Formula, Symmetry, Theory, Remark, Result
Ti₂CoAl, No. 139, r2SCAN, -, density of states at the Fermi energy 0.64 per eV per atom
P-62m CaAgAs(10-10) on P-3m1 Ag2BaS2(0001), -, r²SCAN+rVV10 with HSE06 band edges, this method missed its lab check, electron barrier from Ag₂BaS₂ into CaAgAs -0.43 eV
HgGaPaBr₆, No. 163, r²SCAN+rVV10, -, main component Vzz of the EFG tensor at Hg 0.80 ×10²¹ V/m²; Hg quadrupolar asymmetry parameter ηQ 0.00; Hg quadrupolar coupling constant CQ (absolute value) 7.49 MHz; highest nuclear quadrupole resonance frequency of mercury 3.74 MHz
"amorphous bismuth barium lead oxide (Ba/(Bi+Ba+Pb) = 0.4, Pb/(Bi+Ba+Pb) = 0.16)", -, r2SCAN, a learned potential made the glass, dielectric constant κ (static) 18.077